Computed values

As₂BaIn₂ [P2/m, no. 10]; r2SCAN+rVV10; net moment 0.00 μB per atom
TlPb3 [Pm-3m]; r2SCAN; net moment 0.00 μB per atom
AgSc2Se4 [Fd-3m]; r2SCAN+rVV10; net moment 0.00 μB per atom
F₆GeHf [Fm3̄m, no. 225]; r2SCAN0; net moment 0.00 μB per atom
Cu₂GeS₃ [Cmc2₁, no. 36]; r2SCAN; net moment 0.00 μB per atom
TiBe2Zn [R-3m]; PBEsol; net moment 0.15 μB per atom
L12 MnZn₃; r2SCAN; net moment 0.00 μB per atom
Eu₂O₄Si [P2₁/m, no. 11]; r2SCAN; net moment 2.00 μB per atom [lab value: Eu2O4Si (orthorhombic, Pnma): saturation moment per atom 1.71 μB (powder, 0 K)]
Co₄PTi [R3m, no. 160]; PBE; net moment 0.48 μB per atom
MgSnYb [P6̄2m, no. 189]; r2SCAN; net moment 0.00 μB per atom
cubic Na₃Sb; r2SCAN+rVV10; net moment 0.00 μB per atom
LaLuN₂ [R3̄m, no. 166]; HSE06; net moment 0.00 μB per atom
MnO₃Zn₂ [Cmc2₁, no. 36]; r2SCAN; net moment 0.00 μB per atom
KO₇P₂Sc [P312, no. 149]; r2SCAN; net moment 0.00 μB per atom
spinel CoFe2O4 [Fd-3m]; r2SCAN+U; net moment 1.00 μB per atom [lab value: saturation moment per atom 0.529 μB (inverse spinel, extrapolated to 0 K)]
I₄Sn [P4̄3m, no. 215]; r2SCAN+rVV10; net moment 0.00 μB per atom